crystal & space group & case & functional & remark & result & measured \\
\hline
Ti$_{2}$InN & P6$_{3}$/mmc, hexagonal & - & MACE-MPA-0 (machine-learned potential) & - & cell volume per atom 14.6 Å3/atom & - \\
ZrNbTi$_{2}$N$_{4}$ & Pmm2, orthorhombic & same cell size and shape as ZrNbW$_{2}$N$_{4}$ & PBEsol & - & theoretical E$_{g}$ 0.00 eV & - \\
Ca2PtZn & Amm2 & - & PBEsol & - & formation enthalpy -0.61 eV per atom & - \\
antiperovskite Sr$_{3}$NSb & Pm$\bar{3}$m, cubic & biaxially strained by -1% in the (001) plane & PBEsol on HSE06 bands + SOC & - & orientation-averaged electron mobility at 300 K 144.0 cm²/Vs; electron mobility μ$_{n}$ (avg. in strained plane, T = 300 K) 108.0 cm²/Vs; out-of-plane electron mobility at 300 K under in-plane strain 215.9 cm²/Vs; directionally averaged hole mobility at 300 K 148.8 cm²/Vs; mean in-plane hole mobility at 300 K (plane of strain) 163.8 cm²/Vs; out-of-plane hole mobility at 300 K (normal to the strain plane) 118.6 cm²/Vs & - \\
Li$_{2}$LaAlO$_{4}$ & I$\bar{4}$2m, tetragonal & +2.4% (110) biaxial strain, out-of-plane dimension fixed & r²SCAN & - & average nearest-neighbor distance 1.925 Å; minimum first-shell coordination distance d$_{min}$ of La 2.438 Å; longest La–neighbour distance in the first coordination sphere 2.864 Å & - \\
Ti$_{5}$CN$_{4}$ & P$\bar{6}$m2, hexagonal & - & TM & - & net magnetization 0.11 μB per atom & - \\
silicon monophosphide & R$\bar{3}$m, rhombohedral & biaxially strained by +1% in the (0001) plane & r²SCAN+D3(BJ) & - & a 3.552 Å; mass density 2.394 g/cm3; average nearest-neighbor distance 2.267 Å; minimum first-shell coordination distance d$_{min}$ of P 2.267 Å; longest P–neighbour distance in the first coordination sphere 2.267 Å & unstrained SiP (Cmc21): density = 2.4 g/cm³ (powder) \\
SrLaAgGe & F$\bar{4}$3m, cubic & - & PBEsol & - & lowest optical phonon frequency at Γ (imaginary shown as negative) 73.91 1/cm; λ$_{ep}$ 0.136; electronic mean free path at T = 300 K 24.02 nm & - \\
SrHfPd$_{2}$Al & I$\bar{4}$m2, tetragonal & - & MS1 & - & theoretical E$_{g}$ 0.00 eV & - \\
Cs4H4TeS3 & Cm & - & LDA & - & average electron effective mass 0.44 m0 & - \\
Mg$_{2}$AsH & R$\bar{3}$m, rhombohedral & - & LDA & - & theoretical E$_{g}$ 0.00 eV & - \\
ScRhGa5 & P4/mmm & - & r²SCAN & - & N(E) within ~0.2 eV of E$_{F}$ 0.269 states/eV per atom & - \\
MgYScPt2 & I-4m2 & +1.5% biaxial strain in the (001) plane & PET-OMat-S (machine-learned potential) & - & cell volume per atom 21.4 Å3/atom & - \\
Cu3Al & Immm & on the lattice of Au3Al & PBEsol & - & N(E) within ~0.2 eV of E$_{F}$ 0.353 states/eV per atom; Fermi velocity averaged over the Fermi surface 8.448 10⁵ m/s & - \\
CdH$_{4}$O$_{2}$Br$_{2}$ & C2/m, monoclinic & same cell size and shape as MgH$_{4}$O$_{2}$Br$_{2}$ & GW (G0W0 from r²SCAN) & - & theoretical E$_{g}$ 5.94 eV & - \\
HfTiVN$_{3}$ & P3m1, trigonal & biaxially strained by -1.6% in the (0001) plane & PET-OMat-S (machine-learned potential) & - & cell volume per atom 9.9 Å3/atom & - \\
NaFeO$_{6}$Br & P312, trigonal & same cell size and shape as NaFeO$_{6}$I & HSE06 & - & net magnetization 0.22 μB per atom & - \\
LaZrCo2Sn2 & P-3m1 & - & MACE-MPA-0 (machine-learned potential) & - & bulk elastic modulus 107 GPa & - \\
β-cristobalite silicon dioxide & I$\bar{4}$2d, tetragonal & +1% [110] uniaxial strain & sX-LDA & - & theoretical E$_{g}$ 7.35 eV & unstrained SiO2 (phase not stated): band gap = 9.0 eV (300 K) \\
SiN$_{2}$ & Pa$\bar{3}$, cubic & +0.5% [110] uniaxial strain & PBEsol & - & lowest optical phonon frequency at Γ (imaginary shown as negative) 399.9 1/cm; direction-averaged optical dielectric constant 5.595; zero-frequency electronic refractive index (directional average) 2.365 & - \\
ordered Cs$_{0.5}$Rb$_{0.5}$BrF & I4mm, tetragonal & under an applied pressure of 1 GPa & r²SCAN & - & volumetric strain -4.330 % & - \\
SrMgZn$_{5}$ & I$\bar{4}$m2, tetragonal & - & PBEsol & without LO-TO splitting & highest optical phonon frequency at Γ 309 1/cm & - \\
HfTaB4 & Pmmm & - & HSE06 & - & θ$_{D}$ from the mean sound velocity 700.6 K & - \\
Ta$_{2}$VCo$_{2}$Mo & C2/m, monoclinic & - & PET-OMat-S (machine-learned potential) & without LO-TO splitting & highest optical phonon frequency at Γ 330 1/cm & - \\